Calculated properties

We ran WC on TiAl$_{6}$ (C2/m, No. 12) and found that its density of electronic states g(E) within roughly 0.2 eV on either side of the Fermi level is 0.682 states/eV per atom.